At the r2SCAN meta-GGA level, Ga<sub>3</sub>Ca<sub>3</sub>As<sub>4</sub> (space group No. 12) shows a D<sub>calc</sub> of 4.16 g/cm3, an energy above the lowest-energy combination of other phases of 38 meV atom⁻¹ and a cohesive energy (E<sub>coh</sub>) of 3.54 eV per atom.
According to r²SCAN+U, CoO<sub>2</sub> (cobalt dioxide) (space group No. 205) has a D<sub>calc</sub> of 5.32 g/cm3 and an energy above the lowest-energy combination of other phases of 198 meV atom⁻¹.
At the r2SCAN meta-GGA level, PtRh<sub>3</sub>Co<sub>12</sub> (space group No. 44) shows a formation enthalpy of 0.0 eV per atom.
According to HSE06 hybrid DFT, InNiO<sub>3</sub> (space group No. 14) has a formation enthalpy of -1.3 eV per atom.
According to r²SCAN+rVV10, SnMnBi<sub>2</sub>S<sub>6</sub> (space group No. 2) has a formation enthalpy of -0.6 eV per atom.
According to r2SCAN meta-GGA, Pd<sub>2</sub>Co<sub>7</sub>S<sub>8</sub> (space group No. 160) has a cell volume per atom of 15 Å3/atom.
When Al2O3 (α, R-3c) is measured, the band gap is 8.8 eV (direct). According to HSE06 hybrid DFT, Al<sub>2</sub>O<sub>3</sub> (alumina) (space group No. 166) has a theoretical E<sub>g</sub> (direct) of 4.19 eV.
At the r2SCAN meta-GGA level, CuSrC (space group No. 2) shows a formation enthalpy of -0.1 eV per atom.
As measured, Ti2O3 (corundum) has a band gap of 0.1 eV (approximate, low-temperature semiconducting phase). According to PBEsol+DMFT at 600 K with U = 7 eV, paramagnetic, bixbyite titanium(III) oxide (u: 7.0, double counting: following, bands: pbesol, kelvin: 600) has an E<sub>g</sub> (DMFT, paramagnetic) of 1.0 eV, a largest PM-state long-lived site magnetic moment along one axis calculated with DMFT of 0.96 μ_B and a largest equal-time local moment ⟨m_z²⟩^(1/2) from dynamical mean-field theory (DMFT) of 1.31 μ_B.
According to r2SCAN meta-GGA, TiCu<sub>2</sub>O<sub>4</sub> (space group No. 139) has a formation enthalpy of -1.5 eV per atom.
According to HSE06 hybrid DFT, AgTiNS (space group Pmn21) has a theoretical VBM–CBM gap of 1.3 eV.
At the r²SCAN+rVV10 level, Cu<sub>4</sub>NiP<sub>2</sub> (space group No. 185) shows a D<sub>calc</sub> of 7.56 g/cm3, an energy above the lowest-energy combination of other phases of 95 meV atom⁻¹, a cohesive energy (E<sub>coh</sub>) of 4.17 eV per atom and an electronic DOS g(E<sub>F</sub>) of 0.50 per eV per atom.
At the r2SCAN meta-GGA level, IrCo<sub>6</sub> (space group No. 12) shows a cell volume per atom of 12 Å3/atom.
According to a search for other structures (r²SCAN, from learned potentials' guesses), OsTa<sub>2</sub>Si (space group No. 86) has an energy of the lowest competing structure found in a search relative to this crystal of 42 meV atom⁻¹.
At the r²SCAN+U level, Ta<sub>10</sub>Cu<sub>9</sub>F<sub>60</sub> (space group No. 87) shows a D<sub>calc</sub> of 3.02 g/cm3 and an energy above the lowest-energy combination of other phases of 61 meV atom⁻¹.
According to r2SCAN meta-GGA, WIn<sub>2</sub>O<sub>5</sub> (space group No. 4) has a formation enthalpy of -1.9 eV per atom.